## bare Mo(110), F atom (bonded to 3 Mo of the surface) of the adsorbed product of the step WF5* → WF4* + F* (earlier: WF6 dissociates at its bond to F), coverage 0.89 per nm²
PBEsol ΔSCF on r2SCAN+rVV10 geometries results
remark: its lab check passed, but had no case like this; the product may have lower forms
core-level F 1s binding energy (from the Fermi level, calibrated to one measured line): 684.73 eV

## clean Ru(0001), F atom (bonded to 3 Ru of the surface; one of 2 alike) of reacted NF3 (split into N (on Ru) and 3 × F (on Ru)), coverage 0.99 per nm²
PBEsol ΔSCF on r2SCAN+rVV10 geometries results
remark: its lab check passed, but had no case like this; other products may be lower
core-level F 1s binding energy (from the Fermi level, calibrated to one measured line): 683.28 eV

## β-Si3N4(0001) with 6.0 NH2 and 6.0 NH per nm², F atom (in F5W; bonded to W; F-W 1.90 Å; one of 4 alike) of the adsorbed product of the step N-H* + WF6 → N-WF5* + HF, coverage 0.67 per nm²
r2SCAN ΔSCF on r2SCAN+rVV10 geometries results
remark: its lab check passed, but had no case like this; the product may have lower forms
core-level F 1s binding energy (from the vacuum level of the adsorbate-free surface, calibrated to one measured line): 688.39 eV

## (0001)-oriented crystalline SiO2 (α-quartz) with 9.7 geminal surface hydroxyls per nm², F atom (in CF2; bonded to C; one of 2 alike) of reacted CF2 (turned into CHF2O (with OH from the slab, on Si)), coverage 0.70 per nm²
PBEsol ΔSCF on r2SCAN+rVV10 geometries results
remark: its lab check passed, but had no case like this; other products may be lower
core-level F 1s binding energy (from the vacuum level of the adsorbate-free surface, calibrated to one measured line): 692.37 eV

## Si(100)-(2×1), with one F on each dimer atom, surface F atom (bonded to Si, and to Hf of the adsorbate; level with the adsorbate-free surface's top heavy atom) beside intact adsorbed HfCl4, coverage 0.85 per nm²
HSE06 ΔSCF on r2SCAN+rVV10 geometries results
remark: its lab check passed, but had no case like this; at best metastable, as a reacted form is lower
core-level F 1s binding energy (from the vacuum level of the adsorbate-free surface, calibrated to one measured line): 692.29 eV

## clean C54 TiSi2(001) surface, F atom (bonded to Mo, and to Ti of the surface; one of 3 alike) of intact adsorbed MoF6, coverage 0.64 per nm²
PBEsol ΔSCF on r2SCAN+rVV10 geometries results
remark: its lab check passed, but had no case like this; the thin slab distorts; the surface is metastable, as it has a lower form; partly dissociated, with a bond stretched by over 18%; at best metastable, as a reacted form is lower; a bond of the surface opens
core-level F 1s binding energy (from the Fermi level, calibrated to one measured line): 684.33 eV

## SiO2 on 4H-SiC(11-20), added F atom (bonded to 1 Si at 1.60 Å; 0.4 Å into the amorphous SiO2 from the interface) at a Si dangling bond (backed by three C) with added F (charge 0; 0.2 Å into the 4H-SiC from the interface) in a stack
r2SCAN ΔSCF on HSE06 geometries results
remark: atoms' shifts narrowly missed their lab check; one small model of the interface
core-level F 1s binding energy (from the valence band maximum of 4H-SiC, calibrated to one measured line): 684.84 eV

## am-HfO2 with a surface OH concentration of 6.7 per nm², F atom (bonded to Hf of the surface) of reacted ClF3 (split into ClF (with no bond to the surface) and 2 × F (on Hf)), coverage 0.84 per nm²
r2SCAN ΔSCF on r2SCAN+rVV10 geometries results
remark: its lab check passed, but had no case like this; one small patch, and a learned potential made the glass; other products may be lower
core-level F 1s binding energy (from the vacuum level of the adsorbate-free surface, calibrated to one measured line): 688.22 eV

## bare W(110), F atom (bonded to 2 W of the surface) of adsorbed atomic F, coverage 0.88 per nm²
PBEsol ΔSCF on r2SCAN+rVV10 geometries results
remark: its lab check passed, but had no case like this
core-level F 1s binding energy (from the Fermi level, calibrated to one measured line): 684.37 eV

## bare α-Al2O3(0001), F atom (in C2F3O2; bonded to C; one of 2 alike) of reacted CF3COOH (split into C2F3O2 (on Al) and H (on O)), coverage 0.73 per nm²
r2SCAN ΔSCF on r2SCAN+rVV10 geometries results
remark: its lab check passed, but had no case like this; other products may be lower
core-level F 1s binding energy (from the vacuum level of the adsorbate-free surface, calibrated to one measured line): 694.01 eV

## clean Ir(111), F atom (bonded to Ir of the surface; one of 3 alike) of reacted ClF3 (split into Cl (on Ir) and 3 × F (on Ir)), coverage 0.98 per nm²
RPBE ΔSCF on r2SCAN+rVV10 geometries results
remark: its lab check passed, but had no case like this; other products may be lower
core-level F 1s binding energy (from the Fermi level, calibrated to one measured line): 681.91 eV

## hydroxylated MgO(111), with 13.1 bridging OH per nm², F atom (in C2F3O2; bonded to C; accepting an H bond from O; one of 3 alike) of the adsorbed product of the step OH* + CF3COOH → O2CCF3* + H2O, coverage 1.09 per nm²
r2SCAN ΔSCF on r2SCAN+rVV10 geometries results
remark: its lab check passed, but had no case like this; the product may have lower forms
core-level F 1s binding energy (from the vacuum level of the adsorbate-free surface, calibrated to one measured line): 691.80 eV

## TiN(111) slab capped by a complete O plane in place of the next N plane, with one O–H bond per three capping O atoms, F atom (bonded to Ti of the surface; one of 2 alike) of reacted SF6 (split into F4S (with no bond to the surface) and 2 × F (on Ti)), coverage 1.08 per nm²
PBEsol ΔSCF on r2SCAN+rVV10 geometries results
remark: its lab check passed, but had no case like this; an idealized termination; other products may be lower
core-level F 1s binding energy (from the Fermi level, calibrated to one measured line): 684.68 eV

## bare NiAl(110), F atom (bonded to Si; one of 2 alike) of intact adsorbed SiF4, coverage 1.08 per nm²
RPBE ΔSCF on r2SCAN+rVV10 geometries results
remark: its lab check passed, but had no case like this; partly dissociated, with a bond stretched by over 18%
core-level F 1s binding energy (from the Fermi level, calibrated to one measured line): 685.66 eV

## (001)Si/Si4O5N2 structure, added F atom (bonded to 1 Si at 1.58 Å; 2.9 Å into the amorphous Si4O5N2 from the interface) at a Si dangling bond (backed by two N and one O) with added F (charge 0; 2.4 Å into the amorphous Si4O5N2 from the interface) in a stack
PBEsol ΔSCF on HSE06 geometries results
remark: atoms' shifts narrowly missed their lab check; one small model of the interface
core-level F 1s binding energy (from the valence band maximum of Si, calibrated to one measured line): 686.39 eV

## structural model 3 of SiO2 on (001)-oriented Si, added F atom (bonded to 1 Si at 1.61 Å; 0.5 Å into the amorphous SiO2 from the interface) at a Si dangling bond (backed by three Si, a model of the Pb1 centre) with added F (charge 0; 0.2 Å into the Si from the interface) in a stack
PBEsol ΔSCF on HSE06 geometries results
remark: atoms' shifts narrowly missed their lab check; one small model of the interface
core-level F 1s binding energy (from the valence band maximum of Si, calibrated to one measured line): 685.26 eV

## HfO2/SiO2 (IL)/Si(001), added F atom (bonded to 1 Si at 1.60 Å; 0.4 Å into the amorphous SiO2 from the Si/SiO2 interface at the channel's upper face) at a Si dangling bond (backed by two Si and one O) with added F (charge 0; 0.2 Å into the Si from the Si/SiO2 interface at the channel's upper face) in a stack
HSE06 ΔSCF results
remark: atoms' shifts narrowly missed their lab check; one small model of the interface
core-level F 1s binding energy (from the valence band maximum of Si, calibrated to one measured line): 685.12 eV

## InGaZnO4 (amorphous, bare surface), F atom (bonded to 2 Zn of the surface) of reacted F2 (split into F (on Ga and Zn) and F (on Zn)), coverage 0.86 per nm²
PBEsol ΔSCF on r2SCAN+rVV10 geometries results
remark: its lab check passed, but had no case like this; one small patch, and a learned potential made the glass; other products may be lower
core-level F 1s binding energy (from the vacuum level of the adsorbate-free surface, calibrated to one measured line): 690.12 eV

## clean Cu(111), F atom (bonded to Ge) of intact adsorbed GeF4, coverage 1.14 per nm²
PBEsol ΔSCF on r2SCAN+rVV10 geometries results
remark: its lab check passed, but had no case like this; at best metastable, as a reacted form is lower
core-level F 1s binding energy (from the Fermi level, calibrated to one measured line): 683.97 eV

## clean NiSi(010) (Pnma setting, b the shortest axis), F atom (bonded to C; one of 2 alike) of intact adsorbed CF2, coverage 0.89 per nm²
RPBE ΔSCF on r2SCAN+rVV10 geometries results
remark: its lab check passed, but had no case like this; the thin slab distorts; the surface is metastable, as it has a lower form; at best metastable, as a reacted form is lower; a bond of the surface opens
core-level F 1s binding energy (from the Fermi level, calibrated to one measured line): 685.97 eV

## bare Al(111), F atom (bonded to Al of the surface) of reacted CF2 (split into CF (on Al) and F (on Al)), coverage 0.91 per nm²
PBEsol ΔSCF on r2SCAN+rVV10 geometries results
remark: its lab check passed, but had no case like this; other products may be lower
core-level F 1s binding energy (from the Fermi level, calibrated to one measured line): 683.89 eV